Relaxed structures from a DFT study of interstitial H near the interface of SiO2 on the polar faces of Al0.25Ga0.75N

They can include metastable forms and reference structures, such as a clean host or a free molecule. Learned potentials proposed many of the starting structures, and made any amorphous part.

A periodic cell (Al20Ga59H7N75O73Si33, charge +1), relaxed in r2SCAN:
267
Lattice="11.4786 0 0 -0.4415 11.4701 0 0.8757 -0.6175 24.9292" pbc="T T T"
N 8.515 7.201 0.469
N 5.394 7.867 0.574
N 2.278 8.815 0.571
N 4.632 10.998 0.565
N 9.398 4.15 0.66
N 6.245 4.901 0.736
N 0.155 6.429 0.689
N 7.22 1.891 0.838
N 1.031 3.373 0.832
N 3.256 5.727 0.763
N 10.765 9.561 0.838
N 7.788 10.325 0.833
N 1.878 0.383 0.858
N 10.381 1.123 0.915
N 4.139 2.684 0.952
Ga 8.049 5.416 1.248
Ga 10.303 7.714 1.243
Ga 4.08 9.236 1.239
Ga 3.739 0.825 1.304
Ga 11.15 4.683 1.337
Ga 7.205 8.501 1.27
Al 1.054 10.049 1.323
Ga 6.797 0.072 1.36
Ga 9.019 2.383 1.397
Ga 2.772 3.945 1.442
Al 5.012 6.159 1.396
Ga 1.868 7.044 1.365
Al 9.496 10.846 1.44
Al 0.601 1.634 1.456
Ga 5.919 3.165 1.488
N 8.037 5.447 3.225
N 10.278 7.717 3.212
N 7.147 8.474 3.22
N 4.116 9.206 3.224
N 1.098 9.98 3.229
N 6.773 0.083 3.292
N 3.733 0.838 3.27
N 0.632 1.636 3.315
N 8.976 2.397 3.334
N 11.17 4.681 3.277
N 5.005 6.211 3.277
N 1.959 6.999 3.307
N 9.446 10.787 3.305
N 5.916 3.202 3.395
N 2.809 3.987 3.361
Ga 1.952 0.324 3.892
Ga 10.328 1.117 3.934
Ga 4.13 2.641 3.945
Ga 9.392 4.201 3.925
Al 6.326 4.969 3.925
Al 3.261 5.735 3.931
Ga 0.147 6.468 3.906
Ga 8.513 7.221 3.888
Al 5.429 7.978 3.882
Al 2.382 8.757 3.907
Ga 10.781 9.497 3.883
Ga 7.662 10.264 3.911
Ga 4.576 11.009 3.925
Ga 7.214 1.869 3.969
Ga 1.028 3.425 3.956
N 1.943 0.339 5.829
N 6.33 4.968 5.813
N 3.238 5.748 5.821
N 8.524 7.243 5.838
N 5.42 8.019 5.782
N 2.41 8.735 5.821
N 10.776 9.508 5.82
N 10.322 1.109 5.862
N 7.195 1.833 5.897
N 4.12 2.643 5.878
N 0.996 3.44 5.88
N 9.444 4.21 5.866
N 0.182 6.444 5.863
N 7.624 10.302 5.863
N 4.602 11.001 5.881
Al 1.93 6.976 6.433
Al 6.769 0.082 6.487
Ga 3.704 0.836 6.488
Ga 0.619 1.618 6.483
Ga 8.984 2.393 6.463
Ga 5.902 3.182 6.495
Ga 2.784 3.95 6.466
Al 11.183 4.689 6.467
Ga 8.084 5.46 6.522
Ga 5.016 6.239 6.516
Ga 10.302 7.74 6.472
Ga 7.18 8.502 6.506
Al 4.147 9.249 6.463
Ga 1.059 10.029 6.467
Ga 9.432 10.777 6.456
N 11.186 4.662 8.346
N 1.933 6.955 8.328
N 6.766 0.103 8.379
N 3.678 0.882 8.437
N 0.654 1.573 8.421
N 8.982 2.382 8.378
N 5.87 3.224 8.445
N 2.815 3.913 8.396
N 10.281 7.768 8.413
N 4.184 9.228 8.371
N 1.071 10.091 8.426
N 9.443 10.765 8.387
N 8.041 5.44 8.47
N 5.066 6.241 8.504
N 7.14 8.477 8.464
Ga 2.384 8.754 8.924
Ga 10.313 1.099 8.984
Ga 7.214 1.904 9.031
Al 4.122 2.672 8.951
Ga 1.036 3.387 9.05
Ga 9.421 4.162 9.032
Ga 3.278 5.68 9.043
Ga 0.122 6.459 8.953
Ga 7.665 10.279 9.011
Ga 4.567 11.039 9.035
Al 1.961 0.365 9.056
Al 6.327 4.947 9.144
Ga 8.521 7.236 9.114
Ga 10.782 9.535 9.086
Al 5.428 8.004 9.159
N 4.091 2.725 10.786
N 10.306 1.116 10.886
N 9.438 4.101 10.941
N 0.158 6.486 10.873
N 2.366 8.681 10.854
N 7.7 10.288 10.925
N 1.996 0.385 11.003
N 7.262 1.912 10.977
N 0.999 3.306 10.992
N 3.209 5.718 11.027
N 4.538 11.021 11.022
N 6.322 4.931 11.104
N 8.542 7.24 11.051
N 5.349 8.076 11.147
N 10.833 9.575 11.082
Al 1.879 6.949 11.199
Ga 6.8 0.111 11.526
Ga 3.807 0.998 11.507
Ga 11.204 4.67 11.533
Ga 9.44 10.829 11.549
Al 0.557 1.536 11.571
Al 9.026 2.365 11.568
Ga 5.828 3.081 11.586
Ga 1.185 10.046 11.585
Ga 2.754 3.889 11.666
Ga 8.167 5.406 11.676
Ga 7.225 8.536 11.69
Al 3.948 9.331 11.657
Ga 4.981 6.214 11.81
Ga 10.336 7.737 11.752
O 5.095 1.988 13.038
O 2.665 9.738 13.098
O 11.722 0.948 13.188
H 2.806 3.784 13.185
O 6.951 -0.071 13.296
O 9.315 2.128 13.26
O 11.402 5.146 13.269
H 10.544 7.856 13.265
O 8.705 5.269 13.391
O 7.54 8.905 13.456
O 4.99 6.059 13.639
O 9.097 11.032 13.746
Si 10.305 1.079 13.97
Si 7.513 10.4 14.039
Si 10.098 5.244 14.198
Si 5.226 2.292 14.644
O 3.287 7.719 14.662
Si 2.997 9.298 14.676
O 6.397 3.438 14.777
O 4.375 10.092 14.885
Si 4.152 6.373 14.98
O 3.75 2.725 15.146
O 10.165 4.002 15.226
O 10.112 6.555 15.19
O 3.01 5.244 15.261
O 10.64 1.46 15.505
O 5.651 1.043 15.565
O 6.92 10.461 15.557
O 1.171 3.242 15.684
Si 2.705 3.754 15.821
O 1.856 9.583 15.788
Si 5.382 10.935 15.826
O 7.767 5.59 15.915
Si 11.084 2.957 16.012
Si 7.138 4.075 16.081
Si 8.956 6.675 16.295
O 5.061 6.588 16.351
O 8.612 8.269 16.509
O 10.874 9.687 16.619
O 8.151 3.005 16.752
Si 0.923 9.411 17.116
O 5.944 4.272 17.168
Si 9.432 9.409 17.331
O 4.881 10.588 17.318
O 2.999 3.774 17.394
O 10.648 3.075 17.581
O 8.566 10.757 17.623
Si 5.604 5.77 17.679
O 9.477 6.21 17.762
O 1.028 7.939 17.839
Si 9.094 2.975 18.082
O 1.393 10.525 18.219
O 6.927 6.285 18.526
Si 3.125 4.631 18.732
O 4.396 5.642 18.743
Si 5.343 -0.361 18.84
O 9.843 8.921 18.829
Si 8.442 0.07 18.948
O 8.924 1.599 18.893
O 1.822 5.573 18.92
Si 8.447 5.788 18.938
O 4.431 0.973 19.018
O 6.858 0.052 19.14
O 8.601 4.176 19.072
Si 1.367 7.096 19.201
Si 1.612 -0.354 19.723
O 3.339 3.472 19.834
O 4.423 9.852 19.771
O 2.022 1.2 19.877
O 2.599 7.874 19.912
Si 3.497 1.875 20.006
O 11.117 10.91 20.148
O 11.597 6.933 20.24
Si 9.9 9.856 20.16
O 8.933 6.483 20.319
O 8.577 10.763 20.257
Si 3.223 9.176 20.62
O 2.075 10.295 20.795
Si 10.22 7.156 21.04
O 10.033 8.743 21.306
O 4.194 1.796 21.458
O 3.742 8.676 22.104
O 5.893 -0.146 22.17
H 5.166 8.502 22.392
Si 5.162 1.223 22.58
O 10.216 6.538 22.585
O 6.03 8.457 22.959
O 1.666 7.255 23.199
O 6.114 2.355 23.266
O 8.803 4.056 23.317
O 11.501 4.246 23.252
O 2.787 4.617 23.334
O 7.549 6.296 23.301
O 1.591 0.741 23.433
O 10.233 1.886 23.372
O 5.601 5.124 23.397
O 8.678 8.383 23.536
O 7.746 10.882 23.542
Si 2.902 8.214 23.565
O 10.353 10.348 23.6
Ga 6.024 10.35 23.566
Ga 7.046 3.902 23.724
Ga 1.181 5.555 23.657
Si 9.045 6.831 23.664
O 4.271 6.916 23.652
Si 6.084 6.939 23.746
O 2.245 9.752 23.665
O 4.148 0.649 23.762
Si 10.224 3.435 23.772
Ga 11.332 0.578 23.869
Si 2.765 -0.151 24.024
Si 4.063 5.271 23.958
Si 8.888 9.884 24.003
H 8.102 1.251 24.743
H 1.948 2.749 24.736
H 11.618 9.026 24.744
H 5.095 2.128 24.867

A periodic cell (Al20Ga59H7N75O73Si33, charge +1), relaxed in HSE06:
267
Lattice="11.4786 0 0 -0.4415 11.4701 0 0.8757 -0.6175 24.9292" pbc="T T T"
N 2.307 8.84 0.432
N 8.493 7.189 0.48
N 4.646 11.06 0.605
N 9.41 4.156 0.677
N 6.246 4.889 0.734
N 3.303 5.717 0.712
N 0.166 6.444 0.692
N 5.435 7.955 0.661
N 1.043 3.389 0.846
N 10.769 9.563 0.845
N 1.888 0.403 0.857
N 10.377 1.127 0.924
N 7.233 1.899 0.874
N 7.797 10.325 0.851
N 4.144 2.691 0.95
Ga 10.306 7.711 1.239
Ga 4.09 9.299 1.24
Ga 3.742 0.854 1.33
Ga 11.161 4.695 1.339
Ga 8.037 5.403 1.25
Ga 1.921 7.021 1.27
Ga 7.242 8.516 1.325
Al 1.059 10.063 1.302
Ga 6.819 0.09 1.397
Ga 9.025 2.394 1.412
Ga 2.794 3.967 1.431
Al 5.027 6.162 1.377
Al 0.597 1.651 1.457
Ga 5.917 3.17 1.508
Al 9.502 10.855 1.451
N 8.042 5.452 3.232
N 1.979 7.015 3.245
N 10.28 7.721 3.207
N 4.114 9.227 3.214
N 1.112 9.982 3.202
N 6.784 0.089 3.319
N 3.735 0.853 3.285
N 0.635 1.643 3.315
N 8.984 2.406 3.348
N 11.177 4.692 3.278
N 5.015 6.224 3.266
N 7.165 8.486 3.256
N 9.452 10.794 3.314
N 5.918 3.208 3.411
N 2.816 3.999 3.356
Ga 1.956 0.33 3.886
Ga 10.334 1.126 3.936
Ga 1.036 3.437 3.947
Ga 9.4 4.212 3.927
Al 6.329 4.979 3.923
Al 3.269 5.751 3.91
Ga 0.17 6.481 3.879
Ga 8.522 7.22 3.899
Al 5.432 7.988 3.874
Al 2.389 8.757 3.89
Ga 10.789 9.499 3.871
Ga 7.672 10.274 3.934
Ga 4.58 11.023 3.933
Ga 7.221 1.881 3.981
Ga 4.13 2.659 3.953
N 1.945 0.342 5.821
N 6.331 4.977 5.811
N 3.24 5.759 5.805
N 0.193 6.454 5.843
N 8.53 7.248 5.843
N 5.422 8.029 5.775
N 2.412 8.74 5.806
N 10.783 9.513 5.809
N 10.326 1.114 5.863
N 7.198 1.842 5.905
N 4.12 2.651 5.883
N 1.001 3.446 5.871
N 9.447 4.217 5.866
N 7.631 10.31 5.877
N 4.604 11.009 5.884
Al 1.934 6.983 6.423
Al 6.772 0.089 6.489
Ga 3.704 0.844 6.485
Ga 0.623 1.625 6.476
Ga 8.99 2.4 6.461
Ga 5.902 3.191 6.492
Ga 2.786 3.962 6.457
Al 11.19 4.698 6.454
Ga 8.086 5.466 6.518
Ga 5.017 6.249 6.504
Ga 10.31 7.745 6.463
Ga 7.182 8.507 6.502
Al 4.149 9.255 6.455
Ga 1.063 10.034 6.459
Ga 9.441 10.783 6.454
N 11.188 4.668 8.333
N 1.935 6.963 8.32
N 6.765 0.109 8.379
N 3.678 0.886 8.431
N 0.656 1.579 8.413
N 8.983 2.386 8.374
N 5.87 3.23 8.439
N 2.815 3.921 8.386
N 10.283 7.772 8.403
N 4.184 9.233 8.362
N 1.073 10.095 8.417
N 9.446 10.768 8.383
N 8.04 5.445 8.464
N 5.066 6.248 8.49
N 7.14 8.482 8.459
Al 4.121 2.679 8.94
Ga 0.124 6.463 8.939
Ga 2.387 8.761 8.915
Al 1.961 0.37 9.048
Ga 10.316 1.103 8.973
Ga 7.213 1.911 9.022
Ga 1.037 3.392 9.036
Ga 9.421 4.167 9.018
Ga 3.281 5.686 9.029
Ga 7.665 10.284 9.002
Ga 4.566 11.043 9.026
Al 6.325 4.954 9.136
Ga 8.52 7.24 9.104
Ga 10.784 9.538 9.078
Al 5.428 8.009 9.15
N 4.089 2.727 10.773
N 2.364 8.688 10.846
N 10.303 1.117 10.872
N 9.436 4.107 10.925
N 0.16 6.487 10.859
N 7.699 10.293 10.915
N 1.995 0.388 10.996
N 7.256 1.915 10.968
N 0.994 3.311 10.978
N 3.207 5.725 11.008
N 8.539 7.242 11.04
N 4.533 11.023 11.01
N 6.316 4.933 11.095
N 5.347 8.079 11.136
N 10.833 9.58 11.073
Al 1.88 6.954 11.172
Ga 6.797 0.112 11.514
Ga 3.804 1.001 11.494
Al 9.025 2.37 11.546
Ga 11.199 4.673 11.522
Ga 9.438 10.832 11.539
Al 0.551 1.54 11.553
Ga 5.822 3.082 11.573
Ga 2.751 3.893 11.643
Al 3.946 9.334 11.649
Ga 1.181 10.05 11.57
Ga 8.163 5.407 11.661
Ga 10.336 7.739 11.735
Ga 7.223 8.542 11.677
Ga 4.974 6.218 11.796
O 5.067 1.99 13.028
O 2.674 9.724 13.105
O 11.714 0.948 13.166
O 9.316 2.135 13.235
H 2.805 3.787 13.167
O 6.934 -0.074 13.282
O 11.372 5.147 13.257
H 10.544 7.849 13.254
O 8.685 5.253 13.378
O 7.534 8.917 13.441
O 4.966 6.063 13.624
O 9.083 11.042 13.711
Si 10.298 1.083 13.942
Si 7.502 10.409 14.023
Si 10.072 5.236 14.188
Si 5.193 2.269 14.64
O 3.249 7.691 14.655
Si 2.993 9.272 14.682
O 6.361 3.414 14.783
O 4.381 10.037 14.91
Si 4.125 6.354 14.964
O 3.719 2.7 15.148
O 10.153 4.001 15.221
O 2.993 5.215 15.233
O 10.077 6.545 15.179
O 10.623 1.454 15.478
O 6.923 10.473 15.544
O 5.603 1.008 15.55
O 1.145 3.226 15.681
Si 2.677 3.738 15.813
O 1.873 9.553 15.82
Si 5.378 10.91 15.831
O 7.734 5.584 15.904
Si 11.059 2.945 16.002
Si 7.105 4.069 16.073
O 5.029 6.567 16.336
Si 8.93 6.659 16.29
O 8.623 8.256 16.531
O 8.124 3.008 16.738
O 10.905 9.646 16.657
O 5.916 4.262 17.161
Si 0.954 9.385 17.157
O 4.91 10.553 17.332
O 2.954 3.785 17.384
Si 9.455 9.383 17.354
O 10.611 3.043 17.57
O 8.591 10.731 17.638
Si 5.571 5.757 17.666
O 9.444 6.177 17.751
O 1.071 7.928 17.91
Si 9.058 2.962 18.068
O 1.418 10.517 18.246
O 6.894 6.27 18.507
Si 3.112 4.602 18.74
O 4.364 5.633 18.727
Si 5.369 -0.461 18.872
O 8.856 1.586 18.869
Si 8.407 5.766 18.923
O 9.862 8.912 18.857
Si 8.456 0.039 18.957
O 1.804 5.526 18.987
O 4.466 0.873 19.07
O 8.57 4.157 19.066
O 6.884 -0.079 19.192
Si 1.357 7.05 19.263
Si 1.666 -0.384 19.76
O 3.381 3.418 19.798
O 4.44 9.725 19.777
O 2.099 1.157 19.97
Si 3.58 1.84 20.04
O 2.587 7.789 20.021
Si 9.932 9.846 20.184
O 11.181 10.858 20.203
O 8.885 6.48 20.294
O 11.556 6.906 20.268
O 8.646 10.796 20.271
Si 3.243 9.101 20.665
O 2.128 10.244 20.813
Si 10.161 7.136 21.04
O 9.995 8.722 21.327
O 4.37 1.857 21.449
O 5.756 -0.313 22.148
O 3.688 8.635 22.215
Si 5.236 1.146 22.575
O 10.096 6.507 22.573
H 5.107 8.593 22.551
O 5.988 8.625 23.078
O 5.362 4.166 23.241
O 1.58 7.309 23.222
O 6.451 1.9 23.344
O 11.469 4.292 23.27
O 2.766 4.708 23.334
O 10.211 1.909 23.386
O 8.781 4.091 23.38
O 7.402 6.247 23.364
O 1.542 0.863 23.503
O 4.708 6.59 23.521
O 8.23 -0.584 23.552
O 8.582 8.332 23.58
Si 2.692 8.381 23.563
O 2.056 9.876 23.623
O 10.35 10.311 23.63
Ga 6.047 10.478 23.628
O 4.117 0.694 23.73
Ga 7.03 3.675 23.718
Ga 1.197 5.565 23.671
Si 8.954 6.755 23.68
Si 10.215 3.457 23.79
Si 4.214 5.053 23.848
Ga 11.28 0.574 23.877
Si 6.172 7.181 23.86
Si 2.725 -0.047 24.032
Si 8.881 9.842 24.019
H 8.082 1.254 24.781
H 1.946 2.751 24.752
H 11.585 9.052 24.756
H 5.099 2.105 24.867

A periodic cell (Al20Ga59H7N75O73Si33, charge -1), relaxed in HSE06:
267
Lattice="11.4786 0 0 -0.4415 11.4701 0 0.8757 -0.6175 24.9292" pbc="T T T"
N 8.524 7.219 0.522
N 2.307 8.849 0.47
N 4.629 11.086 0.603
N 9.44 4.175 0.748
N 5.419 7.966 0.732
N 3.287 5.767 0.845
N 0.176 6.453 0.761
N 1.889 0.423 0.885
N 7.236 1.94 0.859
N 4.154 2.73 0.93
N 1.065 3.408 0.902
N 10.768 9.589 0.873
N 7.786 10.353 0.865
N 10.381 1.157 0.963
Ga 4.101 9.332 1.241
Ga 3.761 0.892 1.304
Ga 8.087 5.452 1.317
Ga 1.919 7.059 1.331
Ga 10.31 7.734 1.262
Ga 7.223 8.533 1.339
Al 1.067 10.081 1.31
Ga 6.796 0.127 1.357
Ga 9.015 2.422 1.444
Ga 11.18 4.706 1.399
N 6.295 5.035 1.378
Al 0.607 1.671 1.485
Ga 5.927 3.231 1.461
Ga 2.822 3.995 1.487
Al 5.001 6.256 1.505
Al 9.492 10.878 1.458
N 10.297 7.764 3.244
N 4.108 9.278 3.248
N 1.116 10.013 3.227
N 6.789 0.111 3.312
N 3.731 0.888 3.288
N 0.641 1.667 3.349
N 11.208 4.711 3.338
N 8.159 5.507 3.329
N 1.96 7.055 3.314
N 7.17 8.513 3.289
N 9.456 10.82 3.333
N 8.991 2.43 3.385
N 5.912 3.169 3.425
N 2.83 4.025 3.414
N 4.943 6.331 3.396
Al 6.339 5.013 3.68
Ga 1.969 0.356 3.887
Ga 10.336 1.149 3.945
Ga 0.167 6.513 3.91
Ga 8.541 7.265 3.938
Al 5.424 8.048 3.917
Al 2.395 8.793 3.913
Ga 10.799 9.533 3.881
Ga 7.668 10.302 3.928
Ga 4.582 11.065 3.921
Ga 7.217 1.898 3.982
Ga 4.15 2.678 3.966
Ga 1.057 3.456 3.977
Ga 9.428 4.234 3.972
Al 3.252 5.793 3.964
N 6.34 5.001 5.745
N 1.954 0.367 5.838
N 5.431 8.076 5.821
N 2.415 8.77 5.844
N 10.789 9.541 5.833
N 10.336 1.134 5.885
N 7.209 1.862 5.924
N 4.123 2.673 5.911
N 1.007 3.465 5.909
N 9.464 4.23 5.917
N 3.227 5.782 5.861
N 0.192 6.479 5.889
N 8.538 7.29 5.889
N 7.636 10.342 5.891
N 4.609 11.042 5.897
Al 1.934 7.011 6.448
Al 6.776 0.118 6.491
Ga 3.713 0.87 6.488
Ga 0.63 1.645 6.483
Ga 8.994 2.418 6.467
Ga 5.918 3.239 6.45
Ga 2.793 3.981 6.469
Al 11.197 4.719 6.476
Ga 8.069 5.484 6.482
Ga 5.042 6.26 6.456
Ga 10.314 7.772 6.481
Ga 7.188 8.542 6.515
Al 4.154 9.29 6.467
Ga 1.067 10.064 6.465
Ga 9.442 10.807 6.457
N 6.769 0.129 8.392
N 3.682 0.905 8.447
N 0.661 1.598 8.431
N 8.989 2.402 8.39
N 5.879 3.255 8.431
N 2.819 3.939 8.406
N 11.198 4.688 8.361
N 1.937 6.988 8.355
N 10.289 7.795 8.429
N 4.188 9.259 8.38
N 1.075 10.121 8.434
N 9.45 10.788 8.399
N 8.043 5.466 8.461
N 5.077 6.269 8.485
N 7.146 8.508 8.482
Al 4.134 2.7 8.929
Ga 0.124 6.483 8.948
Ga 2.393 8.791 8.915
Ga 10.321 1.123 8.974
Ga 7.213 1.937 9.011
Ga 1.045 3.41 9.042
Ga 9.42 4.189 9.009
Ga 3.3 5.705 9.016
Ga 7.667 10.306 9.004
Ga 4.571 11.065 9.028
Al 1.968 0.393 9.054
Al 6.33 4.975 9.118
Ga 8.521 7.255 9.099
Al 5.433 8.024 9.141
Ga 10.789 9.559 9.081
N 4.098 2.742 10.77
N 2.369 8.71 10.848
N 10.309 1.133 10.879
N 9.441 4.122 10.925
N 0.165 6.504 10.876
N 7.702 10.31 10.924
N 2.001 0.405 11.009
N 7.26 1.932 10.97
N 1 3.325 10.99
N 3.217 5.74 11.008
N 8.544 7.256 11.046
N 4.538 11.038 11.02
N 6.321 4.948 11.091
Al 1.891 6.972 11.141
N 5.35 8.092 11.143
N 10.838 9.595 11.084
Ga 6.8 0.131 11.513
Ga 3.812 1.018 11.494
Al 9.028 2.386 11.541
Ga 11.204 4.688 11.518
Ga 9.442 10.847 11.526
Al 0.556 1.555 11.556
Ga 5.827 3.098 11.559
Ga 2.761 3.911 11.635
Al 3.952 9.347 11.644
Ga 1.185 10.065 11.568
Ga 8.165 5.42 11.651
Ga 10.34 7.752 11.739
Ga 7.225 8.554 11.67
Ga 4.98 6.229 11.789
O 5.057 1.983 13.022
O 2.672 9.725 13.11
O 11.712 0.96 13.171
O 9.31 2.141 13.234
H 2.823 3.801 13.159
O 6.936 -0.055 13.285
O 11.362 5.139 13.264
H 10.534 7.86 13.262
O 8.673 5.245 13.376
O 7.523 8.928 13.441
O 4.979 6.048 13.621
O 9.079 11.048 13.722
Si 10.291 1.086 13.937
Si 7.497 10.419 14.021
Si 10.059 5.228 14.185
Si 5.18 2.25 14.632
O 3.26 7.674 14.642
Si 2.985 9.253 14.677
O 6.352 3.39 14.779
O 4.37 10.022 14.916
Si 4.131 6.338 14.956
O 3.706 2.686 15.139
O 10.143 3.996 15.225
O 2.991 5.204 15.217
O 10.059 6.537 15.175
O 10.616 1.45 15.475
O 6.913 10.472 15.541
O 5.579 0.991 15.55
O 1.136 3.223 15.671
Si 2.67 3.731 15.802
O 1.846 9.503 15.801
Si 5.365 10.895 15.839
O 7.724 5.553 15.895
Si 11.052 2.939 15.999
Si 7.098 4.04 16.07
O 5.025 6.539 16.334
Si 8.911 6.637 16.288
O 8.587 8.229 16.523
O 10.878 9.597 16.639
O 8.12 2.975 16.725
Si 0.928 9.327 17.143
O 5.909 4.232 17.157
Si 9.43 9.351 17.348
O 4.907 10.525 17.333
O 2.946 3.78 17.37
O 10.608 3.023 17.565
O 8.575 10.704 17.628
Si 5.566 5.728 17.667
O 9.434 6.153 17.74
O 1.035 7.871 17.892
Si 9.053 2.929 18.06
O 1.399 10.463 18.213
O 6.893 6.243 18.491
Si 3.103 4.577 18.742
O 4.361 5.601 18.726
O 9.831 8.872 18.843
O 8.855 1.551 18.855
Si 8.404 5.742 18.923
Si 4.908 10.964 18.886
Si 8.441 0.005 18.956
O 8.572 4.132 19.041
O 1.801 5.503 18.988
O 4.445 0.836 19.051
O 6.868 -0.097 19.181
Si 1.344 7.028 19.275
Si 1.652 -0.429 19.727
O 3.368 3.376 19.776
O 4.416 9.676 19.754
O 2.038 1.133 19.86
Si 3.523 1.787 20.008
O 2.56 7.795 19.998
Si 9.919 9.799 20.178
O 11.165 10.812 20.159
O 8.882 6.456 20.281
O 11.54 6.856 20.267
O 8.634 10.755 20.261
Si 3.246 9.073 20.716
O 2.135 10.249 20.786
Si 10.153 7.087 21.067
H 7.054 4.02 21.278
O 10.013 8.682 21.315
O 4.219 1.751 21.449
O 5.638 -0.449 22.076
O 3.604 8.595 22.229
Si 5.176 1.019 22.502
O 10.059 6.44 22.57
Ga 7.02 3.585 22.75
O 6.444 1.812 23.053
O 6.118 8.599 23.209
O 11.443 4.324 23.341
O 1.576 7.267 23.294
O 10.236 1.949 23.402
O 7.431 6.272 23.448
O 1.557 0.867 23.523
O 2.834 4.634 23.456
Ga 6.006 10.342 23.539
O 8.182 -0.579 23.561
O 8.684 4.014 23.603
O 4.734 6.513 23.551
Si 2.698 8.36 23.576
O 8.759 8.353 23.59
O 10.329 10.385 23.645
O 4.13 0.639 23.746
O 5.495 4.053 23.718
Ga 1.255 5.518 23.749
Si 8.964 6.768 23.722
O 2.022 9.852 23.682
Ga 11.29 0.62 23.917
Si 10.179 3.482 23.869
Si 6.165 7.201 23.891
Si 4.284 5.01 23.997
Si 8.864 9.877 24.026
Si 2.72 -0.066 24.06
H 8.106 1.314 24.764
H 5.091 2.229 24.848
H 1.983 2.787 24.808
H 11.587 9.067 24.783
